First-principles data

Q: What does r2SCAN ΔSCF give for hafnium on the cadmium site in cubic cadmium(II) telluride (charge +2, atom: Te with 1 Hf at 2.75 Å and 3 Cd at 2.98 to 2.99 Å, 2.8 Å from the defect) (remark: such values missed their lab check, which had only other elements)?
A: The core-level Te 3d binding-energy shift (relative to the perfect crystal) is 0.82 eV, the initial-state part of the Te 3d shift (relative to the perfect crystal) is 0.75 eV and the final-state (screening) part of the Te 3d shift (relative to the perfect crystal) is 0.07 eV.

Q: What does HSE06 ΔSCF on r2SCAN geometries give for tellurium on a lattice site next to germanium on a lattice site in c-elemental silicon (charge 0, atom: Te with 3 Si at 2.63 to 2.66 Å and 1 Ge at 2.76 Å, part of the defect) (remark: such values missed their lab check, which had only other elements; one k-point can split like atoms by about 0.3 eV; less sure, as charge may have moved towards the hole)?
A: The core-level Te 3d binding-energy shift (relative to Te on Si's site at charge +2) is -1.34 eV.